{"compound": "monoclinic hafnia", "system": "N–N complex (N_O–N_O), charge +2, spin 1, on the O site with 3 Hf at a mean 2.08 Å and the O site with 3 Hf at a mean 2.08 Å, about C1 symmetry, nucleus: Hf with 6 O at 2.03 to 2.27 Å and 1 N at 2.33 Å, 3.11 Å from the atom with the most spin, mean of 2 alike", "method": "PBEsol on HSE06 geometries", "remark": "the isotropic part lacks core polarization", "A_iso(¹⁷⁷Hf) [MHz]": 35.8, "¹⁷⁷Hf dipolar HFC A_dip (A∥ = A_iso + 2A_dip) [MHz]": 3.43}